HSE predicts that an N vacancy near the interface of Si3N4 on GaN(1-100) (1.6 Å into the GaN from interface 2, at a site bonded to 4 Ga) (remark: one site in one model; shallow levels aren't counted) has a stable charge state q at EF = EV (GaN) of 3 e and a thermodynamically stable charge state at EF = E_CBM in GaN of -1 e. r²SCAN gives C on Ga's site with added H near the interface of SiO2 on the polar faces of GaN (3.7 Å into the GaN from interface 1, the Ga face, (0001), of GaN against SiO2) (remark: one site in one model; shallow levels aren't counted; the passivant doesn't stay bonded at the defect) a stable charge state q at EF = EV (GaN) of 2 e and a thermodynamically stable charge state at EF = E_CBM in GaN of 0.00 e.